Calculated properties

Sc$_{3}$OsZn$_{2}$ (Cmmm)
functional: DFT (r2SCAN)
real part of the dielectric function at 633 nm: 12
imaginary part of the relative permittivity at 633 nm: 17

Sr4Ag3Bi8 (P-4m2)
functional: r2SCAN+rVV10
mean atomic volume: 30.4 Å³ per atom

Hf$_{2}$ZrC$_{2}$ (R$\bar{3}$m)
functional: DFT (r2SCAN)
ω$_{p}$: 3.55 eV
root-mean-square Fermi velocity: 3.83 ×10⁵ m/s
ρλ: 16.5 ×10⁻¹⁶ Ω m²
lowest plasma frequency ω$_{p}$: 3.04 eV
largest intraband plasma frequency: 3.78 eV
resistivity scaling figure of merit ρλ for the best axis: 14.6 ×10⁻¹⁶ Ω m²

Ca$_{3}$Al$_{2}$TiO$_{8}$ (P2$_{1}$)
functional: hybrid DFT (HSE06)
calculated VBM–CBM gap: 4.79 eV

Y$_{3}$Cu$_{3}$Ga$_{8}$ (Immm)
functional: DFT (r2SCAN)
ω$_{p}$: 2.96 eV
root-mean-square Fermi velocity: 4.40 ×10⁵ m/s
ρλ: 29.1 ×10⁻¹⁶ Ω m²
lowest plasma frequency ω$_{p}$: 2.75 eV
largest intraband plasma frequency: 3.22 eV
resistivity scaling figure of merit ρλ for the best axis: 26.4 ×10⁻¹⁶ Ω m²

Ba$_{3}$Sc$_{2}$O$_{5}$Se (P4/mmm)
functional: DFT (r2SCAN)
bulk modulus B$_{0}$: 85 GPa

C12H16Cl2CuN4O2 (P-1)
functional: r2SCAN+rVV10
per-atom electron population of the occupied N(2p) states: 3.5
centroid of the occupied N 2p PDOS (E$_{VBM}$ = 0): -4.90 eV
per-atom electron population of the occupied H(1s) states: 0.7
centroid of the occupied H 1s PDOS (E$_{VBM}$ = 0): -5.71 eV
per-atom electron population of the occupied Cu(3d) states: 9.3
centroid of the occupied Cu 3d PDOS (E$_{VBM}$ = 0): -2.15 eV

LiAl(PO4)F (P-1)
functional: r2SCAN+SOC
spin-splitting energy ΔE (VB): 0.00 meV
spin-splitting coefficient α$_{VB}$: 0.00 eV Å
spin splitting of the conduction band: 0.00 meV
conduction band spin splitting parameter α$_{c}$: 0.00 eV Å

In5Sn6 (C2/m)
functional: DFT (r2SCAN)
L*: 92
CIE a*: 0.00
CIELAB b*: 0.00
CIELAB chroma: 0.00

Ni$_{3}$Sb$_{2}$Te$_{2}$ (C2/m)
functional: DFT (r2SCAN)
zz component of the Sb electric-field-gradient tensor in its principal axis system: 12.8 ×10²¹ V/m²
EFG asymmetry parameter η at the Sb site: 0.15
absolute value of the nuclear quadrupole coupling constant of antimony: 169 MHz
max. NQR freq. (Sb): 50.3 MHz
zz component of the Te electric-field-gradient tensor in its principal axis system: -19.5 ×10²¹ V/m²
EFG asymmetry parameter η at the Te site: 0.38

Pd$_{9}$GaSn$_{2}$ (P4/mmm)
functional: DFT (r2SCAN)
reflectance at a wavelength of 450 nm: 63 %
reflectance at a wavelength of 550 nm: 67 %
reflectance at a wavelength of 633 nm: 67 %
reflectance at a wavelength of 650 nm: 66 %

CaMnSiO4 (Cmcm)
functional: r2SCAN+U
m$_{e}$*: 0.46 m₀

C$_{4}$H$_{8}$CuN$_{4}$O$_{8}$ (C2/c)
functional: r2SCAN+rVV10
elastic constant C$_{46}$: 7.1 GPa

LiAc2TaS6 (R-3)
functional: r2SCAN+SOC
r2SCAN band gap with spin-orbit coupling: 1.20 eV

TiTaNbW (F$\bar{4}$3m)
functional: DFT (r2SCAN)
mean atomic volume: 17.1 Å³ per atom

FeCo$_{2}$NiN (P4/mmm)
functional: DFT (r2SCAN)
imaginary part of the dielectric constant due to interband transitions at 3 eV: 13
imaginary part of the dielectric constant due to interband transitions at 5 eV: 9.3

Cu2Au8Zn (C2/m)
functional: DFT (r2SCAN)
average Bader charge of Cu: 0.41 e
average Bader charge of Au: -0.19 e
average Bader charge of Zn: 0.72 e

Hf$_{6}$AuSn (Pm$\bar{3}$)
functional: DFT (r2SCAN)
imaginary part of the dielectric constant due to interband transitions at 3 eV: 10
imaginary part of the dielectric constant due to interband transitions at 5 eV: 8.4

Rb$_{2}$Cd$_{2}$TeO$_{6}$ (C2/m)
functional: DFT (r2SCAN)
distance between the nearest tellurium and oxygen atoms: 1.96 Å
distance between the nearest cadmium and oxygen atoms: 2.32 Å
distance between the nearest rubidium and oxygen atoms: 2.82 Å

Hf$_{2}$Ni$_{2}$Pd$_{2}$InAl (P$\bar{4}$m2)
functional: DFT (r2SCAN)
Fermi-level density of states: 0.59 per eV per atom

Sc$_{4}$InGaN$_{2}$ (P$\bar{6}$m2)
functional: DFT (r2SCAN)
mean atomic volume: 16.4 Å³ per atom

ZrCu$_{4}$Ag (F$\bar{4}$3m)
functional: DFT (r2SCAN)
imaginary part of the dielectric constant due to interband transitions at 3 eV: 12
imaginary part of the dielectric constant due to interband transitions at 5 eV: 8.7

(C$_{6}$H$_{8}$N$_{4}$)Cl$_{2}$ (C2/m)
functional: r2SCAN+rVV10
n-type DOS effective mass: 2.3 m₀
N$_{c}$ at 300 K: 9e+19 cm^-3
gap to the next-higher conduction band: 2.49 eV
effective hole mass: 5.8 m₀
m$_{h}$* (DOS): 11 m₀
hole effective density of states (Nv) at 300 K: 9.1e+20 cm^-3

MgPtSn$_{2}$ (P2$_{1}$/m)
functional: DFT (r2SCAN)
average Bader charge of Mg: 1.56 e
average Bader charge of Pt: -1.83 e
average Bader charge of Sn: 0.14 e

BaSrZrNbO6 (F-43m)
functional: DFT (r2SCAN)
imaginary part of the dielectric constant due to interband transitions at 3 eV: 0.29
imaginary part of the dielectric constant due to interband transitions at 5 eV: 2.9

Sr$_{2}$AmNbO$_{6}$ (P2$_{1}$/c)
functional: DFT (r2SCAN)
on-site magnetic moment m_Am: 5.34 μ_B
on-site magnetic moment m_Nb: 0.04 μ_B

Zr$_{2}$GeC MAX phase
functional: DFT (r2SCAN)
absolute value of the nuclear quadrupole coupling constant of germanium: 103 MHz
max. NQR freq. (Ge): 17.2 MHz
zz component of the C electric-field-gradient tensor in its principal axis system: 0.10 ×10²¹ V/m²
EFG asymmetry parameter η at the C site: 0.00

CaLa$_{2}$RuO$_{6}$ (P2$_{1}$/c)
functional: hybrid DFT (HSE06)
calculated VBM–CBM gap: 1.96 eV

Au7As (Fm-3m)
functional: DFT (r2SCAN)
L*: 85
CIE a*: 3
CIELAB b*: 5
CIELAB chroma: 6

SnHCl$_{3}$ (P2$_{1}$/c)
functional: r2SCAN+rVV10
per-atom electron population of the occupied Sn(5s) states: 1.9
centroid of the occupied Sn 5s PDOS (E$_{VBM}$ = 0): -4.18 eV
per-atom electron population of the occupied Sn(5p) states: 1.4
per-atom electron population of the occupied H(1s) states: 0.4
centroid of the occupied H 1s PDOS (E$_{VBM}$ = 0): -5.73 eV
per-atom electron population of the occupied Cl(3p) states: 5.4

monoclinic Sr2RuSbO6 (P21/c)
functional: r2SCAN shifted to the HSE06 gap
refractive index in the long-wavelength limit: 2.36
high-frequency dielectric constant: 5.59
index of refraction at 589 nm: 2.60
static electronic birefringence: 0.046
birefringence Δn at 589 nm: 0.742
photon energy at which the direct absorption coefficient reaches 1 μm⁻¹: 2.01 eV

Y$_{8}$ZnAs$_{3}$Te$_{4}$ (R$\bar{3}$m)
functional: r2SCAN+rVV10
occupied As 4p band center relative to the Fermi level: -3.13 eV
per-atom electron population of the occupied Te(5s) states: 1.6
occupied Te 5s band center relative to the Fermi level: -12.35 eV
per-atom electron population of the occupied Te(5p) states: 4.6
occupied Te 5p band center relative to the Fermi level: -3.98 eV